First-principles data

LiTa2S4 [No. 164] / isotropic Eliashberg theory in r2SCAN / superconducting temperature by isotropic Eliashberg theory in r2SCAN: 3.6 K
Na2MgIn4 [No. 139] / phonons alone in PBEsol, at 300 K / mean free path of electrons at 300 K: 12.2 nm